Computed values

Within HSE06+D3(BJ), a near-interface oxygen interstitial in a-SiO2/ML-MoS2 (0.2 Å into the monolayer MoS2 from interface 1, bonded to 1 S at charge 0, bonded to 1 S at charge -2) (remark: one site in one model; one charge is only metastable; a charge may be bound only by the small cell; this method missed its lab check) is found to have a Fermi level at the 0/-1 charge-state crossover, relative to the monolayer MoS2 VBM of 2.21 eV, a trap depth ε(0/-1) below the monolayer MoS2 CBM of -0.09 eV, an ε(0/-1) − E_VBM, a-SiO2 of 4.91 eV and a separation between the amorphous SiO2 conduction-band edge and the 0/-1 trap level, E_C − E_t of 2.56 eV.